Calculations on Cd₆SSe₅ (P3m1) with LAK (remark: doubtful: it includes the strain energy of another functional's geometry) yield an energy of formation of -0.84 eV per atom.

With PET-OMat-S (machine-learned potential), we obtain for a sheet of FeSe a lowest optical phonon at the zone centre (negative if imaginary) of 129.8 cm⁻¹.

Calculations on Au₂Pb (Fd-3m) (biaxially strained by +3.6% in the (110) plane, cell otherwise fixed) with EAM (force field) (remark: without LO-TO splitting) yield a top optical phonon of 98 cm⁻¹.

With PET-OMat-S (machine-learned potential), we obtain for ordered W₀.₅Mo₀.₅O₃ (P6/mmm) a volume of 15.4 Å³ per atom.